Simulation summary

| crystal | symmetry | theory | real part of the relative permittivity at 633 nm | ε″(633 nm) |
|---|---|---|---|---|
| Mg3Ni2In7 intermetallic | Cmmm | r2SCAN meta-GGA | -18 | 22 |
| ZrCoAl4 intermetallic | Pmma | r2SCAN meta-GGA | -0.72 | 24 |
| BiN2STi4 | P-6m2 | r2SCAN meta-GGA | -2.4 | 18 |
| Y3InO (yttrium indium oxide) | Ama2 | r2SCAN+rVV10 | -2.2 | 14 |